r²SCAN+rVV10 predicts that Fm-3m Au(100) on I41/amd YSi2(001) has a work of separation of 2.73 J/m2, a shortest film–substrate distance of 2.34 Å and a work function difference (Au minus YSi2) of 0.540 eV.
r²SCAN+rVV10 predicts that fcc Au(100) grown on cubic RhSi(100) has a work of separation of 2.40 J/m2, a shortest film–substrate distance of 2.45 Å and a work function difference (Au minus RhSi) of 0.571 eV.
r²SCAN+rVV10 predicts that hexagonal WS2(0001) grown on rhombohedral B6As(01-12) has a work of separation of 0.541 J/m2, a shortest film–substrate distance of 1.92 Å and an interface dipole Δ of 0.469 eV.
r²SCAN+rVV10 with HSE06 band edges predicts that MgPSe3 on WSe2 (remark: this method failed a lab check: barrier for holes) has a valence band offset ΔE_v (positive if lower in MgPSe3) of 1.37 eV.
r²SCAN+rVV10 with HSE06 band edges gives SnSe(010) [Cmcm] with a L12 ScRh3(100) overlayer (remark: this method failed a lab check: a barrier's change between two metals on one substrate) an n-type Schottky barrier of -0.110 eV and a p-type Schottky barrier of 0.600 eV.
an estimate of the branch point (r²SCAN) predicts that Cd5SeS4 (R3m) has an E_BP − E_VBM of 1.21 eV.
r²SCAN+rVV10 gives cubic LaS(100) grown on C15 YPt2(100) a work of separation of 1.84 J/m2, a shortest film–substrate distance of 2.42 Å and a work function difference (LaS minus YPt2) of -2.44 eV.
r²SCAN+rVV10 gives P42/mnm ZnF2(100) on Fm-3m LaP(100), fit 2 a work of separation of 1.02 J/m2, a shortest film–substrate distance of 2.29 Å and an interface dipole Δ of 1.65 eV.
HSE06+SOC gives Zn0.6875Mg0.3125Se/ZnS0.5Te0.5 on GaAs(001) a conduction band offset ΔE_c (positive if lower in Zn0.6875Mg0.3125Se) of 0.357 eV, a valence band offset ΔE_v (positive if lower in ZnS0.5Te0.5) of -0.794 eV, a theoretical band gap E_g of Zn0.6875Mg0.3125Se of 2.59 eV and a theoretical band gap E_g of ZnS0.5Te0.5 of 2.15 eV.
r²SCAN+rVV10 predicts that fcc Al(110) grown on orthorhombic Ba3P4(010) (remark: this method failed a lab check: work of separation) has a work of separation of 0.883 J/m2.
r²SCAN+rVV10 predicts that Pmc21 AlGaN2(100) [wurtzite (11-20)] on R-3 ZnPtF6(01-12) has a work of separation of 2.11 J/m2, a shortest film–substrate distance of 1.69 Å and an interface dipole Δ of -2.54 eV.
r²SCAN+rVV10 gives the 1L-SnSe/As(0001) interface an unrelaxed W_sep of 0.364 J/m2, a sheet-to-surface distance of 3.12 Å, a work function Φ of the contact of 4.53 eV and a vacuum-level shift ΔE_vac upon sheet adsorption of -0.106 eV.
r²SCAN+rVV10 with HSE06 band edges gives the trigonal CaMg2Sb2(0001)/tetragonal CuInS2(110) heterojunction a valence band offset ΔE_v (positive if lower in CuInS2) of 0.737 eV and a conduction band offset ΔE_c (positive if lower in CuInS2) of 0.723 eV.
r²SCAN+rVV10 predicts that fcc Al(111) grown on α-AlAsO4(0001) has a shortest film–substrate distance of 1.85 Å and an interface dipole Δ of 0.583 eV.
r²SCAN+rVV10 predicts that tetragonal MgF2(101) grown on tetragonal GeO2(100) has a work of separation of 1.86 J/m2, a shortest film–substrate distance of 1.99 Å and an interface dipole Δ of -1.72 eV.
HSE06+SOC gives the junction between In0.1875Al0.8125As0.3125P0.6875 and Ge on a (110) Ge substrate a valence band offset ΔE_v (positive if lower in Ge) of -1.36 eV, a theoretical band gap E_g of In0.1875Al0.8125As0.3125P0.6875 of 2.06 eV and a theoretical band gap E_g of Ge of 0.716 eV.
r²SCAN+rVV10 gives Sb(0001) on NaTaO3(120) (remark: this method failed a lab check: a work of adhesion's change between two substrates) a work of separation of 0.240 J/m2 and a work of adhesion (lesser of the work of separation and twice the metal surface energy) of 0.236 J/m2.
r²SCAN+rVV10 with HSE06 band edges predicts that monoclinic Y2Si2O7(010) with a delafossite PtCoO2(0001) overlayer (remark: this method failed a lab check: a barrier's change between two metals on one substrate) has an n-type Schottky barrier of 3.03 eV and a p-type Schottky barrier of 3.59 eV.
r²SCAN with HSE06 band edges predicts that the Tb/InAlAs2(001) interface (remark: this method failed a lab check: a barrier's change between two contacts on one III–V crystal; this method failed a lab check: a barrier's change between two nitrides or other such compounds on Si or Ge; 4f levels left out) has an n-type Schottky barrier of 0.0526 eV and a p-type Schottky barrier of 1.31 eV.
r²SCAN+rVV10 with HSE06 band edges predicts that the tetragonal InGaP2(100) [zincblende (110)]/tetragonal BiOI(001) heterojunction, coincidence cell 2 has a valence band offset ΔE_v (positive if lower in BiOI) of 1.81 eV and a conduction band offset ΔE_c (positive if lower in BiOI) of 1.58 eV.
r²SCAN+rVV10 predicts that Fm-3m Cu(111) on P63/mmc Li3As(10-10), fit 2 (remark: this method failed a lab check: work of separation) has a work of separation of 1.11 J/m2.
r²SCAN+rVV10 gives orthorhombic Rb2P3(011) grown on cubic Ge(100) a work of separation of 1.12 J/m2, a shortest film–substrate distance of 2.38 Å and an interface dipole Δ of -2.38 eV.
r²SCAN+rVV10 predicts that F-43m ZnS(100) on I4/mmm Ca2ZnN2(001) has a work of separation of 1.11 J/m2, a shortest film–substrate distance of 1.92 Å and an interface dipole Δ of 2.58 eV.
r²SCAN predicts that nickel manganese telluride (Ni2MnTe3) (P63/mmc) has a net spin moment of 0.00 μB/atom.
r²SCAN+rVV10 with HSE06 band edges predicts that P-3m1 CaMg2N2(0001) on R-3m Sr3V2O8(0001) has a valence band offset ΔE_v (positive if lower in Sr3V2O8) of 3.45 eV and a conduction band offset ΔE_c (positive if lower in Sr3V2O8) of 1.52 eV.
r²SCAN+rVV10 predicts that Fm-3m NbN(100) on I-42d CdGeAs2(101) (remark: this method failed a lab check: work of separation) has a work of separation of 0.785 J/m2.
r²SCAN+rVV10 gives tetragonal Sn(100) grown on cubic Ir(110), coincidence cell 4 a work of separation of 3.85 J/m2, a shortest film–substrate distance of 2.63 Å and a work function difference (Sn minus Ir) of -1.03 eV.
r²SCAN+rVV10 with HSE06 band edges predicts that cubic Y3Al5O12(100) with a fcc Al(100) overlayer (remark: this method failed a lab check: a barrier's change between two metals on one substrate) has an n-type Schottky barrier of 1.50 eV and a p-type Schottky barrier of 4.74 eV.
r²SCAN+rVV10 predicts that orthorhombic W2C(010) grown on orthorhombic Si2N2O(110) (remark: this method failed a lab check: work of separation) has a work of separation of 3.24 J/m2.
r²SCAN+rVV10 predicts that Fm-3m GeTe(100) on F-43m AlP(100), fit 2 has a work of separation of 0.937 J/m2, a shortest film–substrate distance of 2.32 Å and an interface dipole Δ of -0.530 eV.
r²SCAN+rVV10 gives rhombohedral Ni3S2(10-11) grown on cubic AlP(110) (remark: this method failed a lab check: work of separation) a work of separation of 0.934 J/m2.
r²SCAN+rVV10 gives R-3c AlF3(01-12) on Pca21 ZrO2(110) a work of separation of 1.13 J/m2, a shortest film–substrate distance of 1.77 Å and an interface dipole Δ of 1.99 eV.